Calculated properties

At the r²SCAN level, Ir2WV in Cmmm shows an a of 5.491 angstrom, a cell parameter along the b axis of 7.594 angstrom, a c-axis length of 2.748 angstrom, a density ρ of 17.94 g/cc and an average nearest-neighbor distance of 2.716 angstrom.

According to LDA, Li7O2I3 in I4/mmm (remark: doubtful) has a signed birefringence (n_ε − n_ω) of -0.032.

At the GGA-PBEsol level, Al3CuN2S2 in P-4m2 shows a C33 of 154.2 GPa, a C44 of 68.91 GPa, a Poisson's ratio from the Hill-averaged bulk and shear moduli of 0.317, a polycrystalline longitudinal sound velocity of 7.677 km/s, a transverse acoustic velocity v_T in polycrystalline form of 3.975 km/s and a θ_D from the mean sound velocity of 551.9 K.

At the r²SCAN level, PbCdAg2Te4 in I-42m shows an average DOS within approximately ±0.2 eV of the Fermi level of 0.206 states/eV per atom.

According to HSE12s, Mo2NbC in Cmcm has a volume per atom of 13.0 Å^3/atom.

According to GGA-PBEsol, Mg3WP3 in Cmcm has an average DOS within approximately ±0.4 eV of the Fermi level of 0.335 states/eV per atom.

At the HSE06 level, Ba2As in I4/mmm (biaxially strained by -1.5% in the (100) plane) shows a computed band gap E_g of 0.00 eV.

At the GGA-PBEsol level, GaRhLa in Amm2 shows a λ of 0.940 and an electronic MFP λ_e (T = 300 K) of 2.863 nm.

According to HSE06, VCsI3 in P63/mmc (remark: not the ground state) has an a of 8.276 angstrom, a c-axis length of 7.005 angstrom, a density ρ of 4.512 g/cc and an average nearest-neighbor distance of 3.123 angstrom. As measured, VCsI3 (P63/mmc) has a = 8.1, c = 6.77 Å (CsNiCl3 type).

According to HSE06, Hg3TeS2 in C2 (lattice fixed to that of Cd3TeS2) has a frequency of the lowest Γ-point optical mode (negative values denote imaginary frequencies) of 22.90 cm-1.

According to GGA-PBEsol, GaZn3Ba in I4mm has a formation energy from the elements of -0.26 eV atom⁻¹.

At the AM05 level, Al5CoLa in P4/mmm (6 GPa) shows an average DOS within approximately ±0.2 eV of the Fermi level of 0.264 states/eV per atom.

According to GGA-PBEsol, SnIn2MgN4 in I-42m has a reciprocal of the direction-averaged inverse hole effective mass of 0.128 m_0, a G_Hill of 55.64 GPa, a modulus of elasticity (Hill average) of 146.3 GPa, a C11 of 170.5 GPa and a C12 of 109.7 GPa.

According to r²SCAN, Cd3Sc3As3Se2S in Cm has a density ρ of 4.389 g/cc, an average nearest-neighbor distance of 2.584 angstrom, an a of 7.445 angstrom, a cell parameter along the b axis of 12.90 angstrom, a c-axis length of 7.414 angstrom and a cell angle beta (conventional cell) of 109.5 deg.

At the HSEsol+SOC level, CdCaSrTeO6 in Cm shows a frequency of the lowest Γ-point optical mode (negative values denote imaginary frequencies) of 39.72 cm-1.

At the GGA-PBEsol level, RhLiNa2Cl6 in R3 shows a frequency of the lowest Γ-point optical mode (negative values denote imaginary frequencies) of 58.67 cm-1.